| Compound | System | Functional | Remark | Result |
|---|---|---|---|---|
| interstitial H near the interface of pseudomorphic In0.5Ga0.5As on InP(001) | 3.1 Å into the In0.5Ga0.5As from interface 1, bonded to 1 As at charge +1, bonded to 1 Ga at charge -1 | TASK | one site in one model; a metastable level in HSE06; the same calculation in HSE06 missed its lab check | 0/-1 CTL relative to the In₀.₅Ga₀.₅As VBM 0.27 eV |
| vacancy on the Ga site near the interface of Al₂O₃ and As-terminated In₀.₅Ga₀.₅As (001) | 5.4 Å into the In0.5Ga0.5As from interface 1, the upper As-terminated (001) face of In0.5Ga0.5As against Al2O3, at a site bonded to 4 As | HISS | one site in one model; one charge is only metastable; the defect moves or rebonds away from this site; the same calculation in HSE06 missed its lab check | +2/+1 CTL relative to the In₀.₅Ga₀.₅As VBM -0.19 eV |